Computed values

Calculations on the C–N complex (C_O–N_O) in monoclinic hafnium dioxide (charge +2, at a 3-fold site of O, C1 symmetry, local vibrational mode: the only one, mainly a stretch of N-C) with HSE06 at r2SCAN's lattice (remark: its lab check passed, but had no case like this) yield a vibrational frequency in the harmonic approximation of 1771 1/cm.